DFT results

Task: estimate the DFT-r2SCAN result for a (001) slab of wadsleyite (Mg2SiO4) (remark: may be polar).
Answer: surface energy σ 2.19 J m-2

Q: What does DFT-r2SCAN give for brannerite-type V2MgO6(001) (space group C2/m)?
A: The surface energy σ is 0.52 J m-2.

Q: What does DFT-r2SCAN give for GaNbMn2(110) (space group Fm-3m)?
A: The surface energy σ is 1.14 J m-2.

Task: estimate the DFT-r2SCAN result for the (100) surface of Ta4Co3Au2 (space group I4/mcm).
Answer: surface energy σ 2.21 J m-2

Q: What does r²SCAN+rVV10 give for chalcopyrite GaCuS2(110)?
A: The surface energy σ is 0.70 J m-2.

Q: What does r²SCAN+rVV10 give for SnCs4Se4(100) (space group P-43n) (remark: perhaps lowered by a distortion)?
A: The surface energy σ is 0.29 J m-2.

Task: estimate the DFT-r2SCAN result for the (041) surface of ZrNiH3 (space group Cmcm) (no spin).
Answer: surface energy σ 1.39 J m-2

Task: estimate the DFT (LDA) result for AlRe5WV3(100) (space group I4/mmm).
Answer: surface energy σ 3.46 J m-2

Q: What does DFT-r2SCAN give for W7Hf(211) (space group Im-3m)?
A: The surface energy σ is 3.50 J m-2.

Q: What does DFT-r2SCAN give for FeNbGe2(001) (space group Pbam)?
A: The surface energy σ is 1.18 J m-2.

Q: What does r²SCAN+rVV10 give for ZnHgSi2As4(100) (space group I-4)?
A: The surface energy σ is 0.78 J m-2.

Task: estimate the DFT-r2SCAN result for ordered Mg0.5Zn0.5As2(311) (space group F222) (remark: may be polar).
Answer: surface energy σ 0.60 J m-2

Q: What does DFT-r2SCAN give for Zn4Cu4Ca3(411) (space group I-43m)?
A: The surface energy σ is 1.08 J m-2.

Task: estimate the r²SCAN+U result for Ta2Ni2Mg2O9(101) (space group Pbcn).
Answer: surface energy σ 1.47 J m-2

Task: estimate the r²SCAN+U+rVV10 result for the (100) surface of Cu3O2(O2) (space group C2/c).
Answer: surface energy σ 1.39 J m-2

Task: estimate the DFT-r2SCAN result for the (311) surface of Nd8O9Se3 (space group C2/m).
Answer: surface energy σ 0.71 J m-2

Q: What does DFT-r2SCAN give for the (102) surface of Fe5SiB2 (space group I4/mcm)?
A: The surface energy σ is 2.35 J m-2.

Task: estimate the DFT-r2SCAN result for the (010) surface of VIr4Zn3 (space group Pmmn).
Answer: surface energy σ 2.15 J m-2

Task: estimate the r²SCAN+rVV10 result for Cu3BSe3(011) (space group Pnma).
Answer: surface energy σ 0.48 J m-2

Task: estimate the DFT-r2SCAN result for Sn3Al2Ir3Ru3Ta5Li2(40-1) (space group C2) (remark: may be polar).
Answer: surface energy σ 2.45 J m-2

Task: estimate the DFT-r2SCAN result for Sn2TiO6(310) (space group Pbcn).
Answer: surface energy σ 1.37 J m-2

Task: estimate the DFT-r2SCAN result for In2Zr3C2(0001) (space group R-3m).
Answer: surface energy σ 0.60 J m-2

Task: estimate the DFT-r2SCAN result for the (001) surface of Ca2Zr4Ru3O2 (space group I4/mmm).
Answer: surface energy σ 0.40 J m-2

Q: What does DFT-r2SCAN give for the (118) surface of V7Mn6Fe2 (space group I4/mmm)?
A: The surface energy σ is 2.60 J m-2.